Computed values

Formula  Space group  Case  lab value  Method  Remark  Calculated bandgap energy [eV]
rhombohedral SrVO2  R-3m, no. 166  in the unit cell of CaVO2  -  HSEsol  doubtful  0.78
CuAu-type CuInS2  -  biaxial ε∥ = +1%, (100) plane  unstrained CuInS2 (chalcopyrite, I-42d): band gap = 1.5 eV (298 K)  HSE06  -  1.15
rhombohedral SiGe3  R3m, no. 160  -  -  r2SCAN50  -  2.88
monoclinic SrO2  C2/c, no. 15  biaxially strained by -2.25% in the (001) plane, cell otherwise fixed  -  DD-RSH-CAM  -  7.40
cubic TiIrHgAl  F-43m, no. 216  -  -  HSE06  -  0.00
monoclinic NiAl3  C2/m, no. 12  uniaxially strained by +2% along [100]  unstrained NiAl3 (Pnma): band gap = 0 eV (metallic, no gap)  HSE06  doubtful: it relaxed to a cell whose proportions differ from the given one's by over 8%  0.00
tetragonal ZnSnBi2  I-42d, no. 122  +1.5% [001] uniaxial strain, lateral dimensions fixed  -  HSE06  -  0.00
monoclinic Ag2VPO6  C2/m, no. 12  pressure: 6 GPa  -  vdW-DF-cx  -  1.72
cubic Rb3OI  Pm-3m, no. 221  -  -  LC-ωPBE  -  6.88
orthorhombic In2Al2NSb3  Pmm2, no. 25  -  -  r2SCAN  -  0.00
rhombohedral ScBiSbInO6  R3, no. 146  pressure: 8 GPa  -  HSE06  -  3.66
hexagonal TaPtGa  P6_3/mmc, no. 194  -  -  HSE06  -  0.00
cubic KAg2AlF6  Fm-3m, no. 225  -  -  HSE06  -  4.55
rhombohedral Cd4MgS3Te2  R3m, no. 160  -  -  TASK  -  1.32
tetragonal Hf3Ru2Au  P4/mmm, no. 123  -  -  HSE06  -  0.00
hexagonal GeSiC2  P-6m2, no. 187  uniaxially strained by -1% along [11-20]  -  HSE06+D3(BJ)  -  2.12
rhombohedral InGa3AsSb3  R3m, no. 160  biaxial ε∥ = -1.5%, (0001) plane  -  HSE06  -  0.00
monoclinic Cs4HCl2Br  P2/m, no. 10  -  -  HSE06  -  4.24
Sn5S2Se2Te  R3m  -1.2% biaxial strain in the (10-10) plane  -  HSE03  doubtful: the cell's symmetry or starting geometry may have kept it from a lower structure  0.00
rhombohedral Al4P3As  R-3m, no. 166  -  -  SOGGA  -  0.00
trigonal ScIn6GaN8  P3m1, no. 156  -  -  HSE06  -  1.21
orthorhombic SrO3  Aea2, no. 41  in the unit cell of CaO3  -  optB88-vdW  -  2.05
NbWSSe3  P3m1  at 4 GPa  -  HSE06+D3(BJ)  -  0.00
α-TiNBr  Pmmn  -  -  rev-vdW-DF2  -  0.58